DFT results

With PBE, we obtain for MgScCH (P4/mmm) an E_form of -0.23 eV atom⁻¹.

With AM05, we obtain for Zn2HgCdS4 (Cm) (-3% biaxial strain in the (100) plane) a hole eff. mass (directional harmonic avg.) of 0.313 mₑ, an energy difference ΔE with respect to the unstrained lattice of 13.71 meV atom⁻¹ and an average of the two in-plane principal stresses (tension taken as positive) of -3.303 GPa.

With r²SCAN, we obtain for Al2Cr2Bi2O9 (Pbam) a net magnetization of 0.00 μ_B/atom.

With rev-vdW-DF2, we obtain for ZrNI (R-3m) (-1.5% biaxial strain in the (0001) plane, other dimensions held) a computed band gap Eg of 0.58 eV.

With PET-OMAD-S (machine-learned potential), we obtain for Ag5FCl4 (I4/mmm) a V/N of 20.4 Å3/atom.

With PBE+U, we obtain for Co2Ba3Ge4O14 (C2) a lattice parameter a of 15.16 Å, a lattice constant b of 8.387 Å, a cell length c of 5.331 Å and a conventional unit cell angle β of 92.20 °.

With PET-OMat-S+D3(BJ) (machine-learned potential), we obtain for CoVSi (F-43m) (+1% uniaxial strain along [001]) (remark: without LO-TO splitting) a highest-frequency Γ mode without LO–TO splitting of 374 cm^-1.

With PBEsol, we obtain for TaNb3C4 (R-3m) (remark: doubtful: it includes the strain energy of another functional's geometry) an E_form of -0.67 eV atom⁻¹.